Simulation summary

We ran r2SCAN+rVV10 on the (100) facet of lithium aluminum sulfide LiAl$_{5}$S$_{8}$ (space group F$\bar{4}$3m, #216) and found that its surface formation energy is 0.55 J/m².
When the (013) facet of Sc$_{2}$SbS (space group Pnma, #62) is calculated with r²SCAN, the surface formation energy is 0.94 J/m².
When the (102) facet of BeGa$_{2}$SiN$_{4}$ (space group I$\bar{4}$2m, #121) is calculated with r²SCAN, the surface formation energy is 2.29 J/m².
We ran r²SCAN on the (122) facet of Fe-Co-Ga compound Fe$_{7}$Co$_{4}$Ga (space group P$\bar{1}$, #2) and found that its surface formation energy is 2.43 J/m².
When the (100) facet of Ni-Pt compound Ni$_{7}$Pt (space group Fm$\bar{3}$m, #225) is calculated with r²SCAN, the surface formation energy is 2.43 J/m².
When the (20-1) surface of Cs3BiO (space group Cm) is calculated with r2SCAN+rVV10 (remark: may be polar), the surface formation energy is 0.27 J/m².
We ran r²SCAN on the (11$\bar{2}$0) facet of ordered Cd$_{0.8}$Zn$_{0.2}$O (space group R3m, #160) and found that its surface formation energy is 0.80 J/m².
When the (0001) facet of Sc$_{2}$Zr$_{2}$Mn$_{3}$Fe$_{3}$Ru$_{2}$ (space group P$\bar{6}$m2, #187) is calculated with r²SCAN, the surface formation energy is 2.41 J/m².
When the (331) facet of Na$_{5}$WSbSe$_{8}$ (space group Fdd2, #43) is calculated with r2SCAN+rVV10 (remark: perhaps lowered by a distortion), the surface formation energy is 0.30 J/m².
When the (-321) surface of Hf2Ta4Rh5Ir2Sb7 (space group P1) is calculated with r²SCAN (remark: may be polar), the surface formation energy is 1.79 J/m².
We ran r²SCAN on the (010) facet of francium molybdenum oxide Fr$_{2}$Mo$_{2}$O$_{7}$ (space group P$\bar{1}$, #2) and found that its surface formation energy is 0.18 J/m².
When the (0001) facet of titanium lead carbide Ti$_{4}$PbC$_{3}$ (space group P6$_{3}$/mmc, #194) is calculated with r²SCAN, the surface formation energy is 1.30 J/m².
When the (10$\bar{1}$4) facet of ordered BaTe$_{0.5}$Se$_{0.5}$ (space group R$\bar{3}$m, #166) is calculated with r2SCAN+rVV10, the surface formation energy is 0.40 J/m².
We ran r²SCAN on the (001) facet of Cr$_{2}$VBO$_{6}$ (space group P$\bar{1}$, #2) and found that its surface formation energy is 1.73 J/m².
When the (100) facet of Al$_{17}$P$_{18}$H$_{3}$ (space group Cm, #8) is calculated with r²SCAN, the surface formation energy is 0.94 J/m².
We ran r²SCAN on the (001) surface of SrTa2O6 (space group Pnma) (remark: perhaps lowered by a distortion) and found that its surface formation energy is 0.98 J/m².
We ran r²SCAN on the (011) surface of BaMgCdTe3 (space group Cmcm) and found that its surface formation energy is 0.31 J/m².
When the (11-20) surface of Ag16PdTa14WO48 (space group R-3) is calculated with r²SCAN (remark: may be polar), the surface formation energy is 1.24 J/m².
When the (101) surface of Ag4Ga3AlTe8 (space group P-4) is calculated with r2SCAN+rVV10, the surface formation energy is 0.42 J/m².
When the (010) facet of Hf$_{3}$O$_{3}$N$_{2}$ (space group Cmc2$_{1}$, #36) is calculated with r²SCAN, the surface formation energy is 1.45 J/m².
When the (101) surface of Zr5Al13Ge2 (space group Immm) is calculated with r²SCAN, the surface formation energy is 1.69 J/m².
We ran r2SCAN+rVV10 on the (11-1) surface of TaVO4 (space group P2/c) and found that its surface formation energy is 1.42 J/m².
We ran r²SCAN on the (10$\bar{1}$) facet of ordered Ge$_{0.4375}$Si$_{0.5625}$ (space group P1, #1) (remark: may be polar) and found that its surface formation energy is 1.39 J/m².
When the (013) surface of Ba2ZnS3 (space group Pnma) is calculated with r²SCAN, the surface formation energy is 0.39 J/m².